{"formula": "Nb5Se4", "sg": "I4/m", "xc": "GFN1-xTB (tight binding)", "DOS within ~0.4 eV of E_F [states/eV per atom]": 1.439}
{"formula": "TlCdBr3", "sg": "Pnma", "case": "(010) surface, 6.1 Å film", "xc": "N12", "EA [eV]": 3.1}
{"formula": "CaGeO3 (calcium metagermanate)", "sg": "C2/c", "xc": "HSE06", "calculated largest energy gap near the Fermi level [eV]": 4.954, "calculated HOMO-LUMO energy gap ΔE_HL [eV]": 4.954}
{"formula": "(110)-oriented Cs3BP2 surface", "sg": "C2/c", "case": "19.8 Å film", "xc": "r2SCAN", "EA [eV]": 0.8}
{"formula": "In4Se3S", "sg": "Pm", "xc": "HSE06+D3", "average interlayer distance d [Å]": 8.501}
{"formula": "rutile germanium(IV) oxide", "sg": "P42/mnm", "case": "Pt atom occupying a Ge lattice site (PtGe), 1 in 8", "xc": "AM05", "remark": "doubtful: it includes the strain energy of another functional's geometry", "ΔE_sub [eV]": 3.5}
{"formula": "(101)-oriented La4PdNi surface", "sg": "P4/mcc", "case": "9.5 Å film", "xc": "WC", "WF [eV]": 2.1}
{"formula": "(101)-oriented Ta5Cu4Ge4 surface", "sg": "I4/m", "case": "6.9 Å film", "xc": "r2SCAN", "⟨d_NN⟩ [Å]": 2.476, "z_max − z_min of the slab's atomic positions [Å]": 5.542, "minimum interatomic distance [Å]": 2.296}
{"formula": "PdAu3", "sg": "P63/mmc", "xc": "optB86b-vdW", "DOS within ~0.2 eV of E_F [states/eV per atom]": 0.322}
{"formula": "Ru2CoNi2Al5", "sg": "P4/mmm", "case": "neutral Al on the Ni site (AlNi), 40-atom cell", "xc": "PBEsol", "remark": "doubtful", "net spin magnetisation per cell [μ_B]": 1.695}
{"formula": "Bi2Se3O10", "sg": "C2/c", "case": "Cd atom occupying a Bi lattice site (CdBi), 1 in 4", "xc": "HSE06", "a-axis lattice constant [Å]": 15.76, "unit-cell parameter b [Å]": 7.845, "length of lattice vector c [Å]": 8.058, "mean dopant–neighbour distance over the 7 closest atoms [Å]": 2.420, "ΔV_atom/V_atom [%]": -0.938}
{"formula": "ZrVSe4", "sg": "P2/m", "xc": "rVV10", "DOS within ~0.2 eV of E_F [states/eV per atom]": 0.542, "spin polarisation in the vicinity of the Fermi level [%]": 76.79, "modulus of rigidity (Hill average) [GPa]": 22.31, "modulus of elasticity (Hill average) [GPa]": 56.18, "maximum atom-resolved spin moment [μ_B]": 1.259, "Poisson's ratio from the Hill-averaged bulk and shear moduli": 0.259}
{"formula": "Zr2PdNi3In2", "sg": "P-4m2", "case": "neutral Zr-on-In antisite, 32-atom cell, from the pure elements", "xc": "r2SCAN", "E_form [eV]": 0.4}
{"formula": "TiPtAuCu", "sg": "I-4m2", "case": "neutral Au vacancy (VAu), 32-atom cell", "xc": "LDA", "DOS within ~0.4 eV of E_F [states/eV per atom]": 0.696}
{"formula": "RbCdSbBr2Cl4", "sg": "C2", "xc": "DD-r2SCANH", "calculated band gap [eV]": 5.3}
{"formula": "Ba2AuIn4Ge3", "sg": "P-4m2", "xc": "r2SCAN", "formation energy per atom [eV/atom]": -0.4}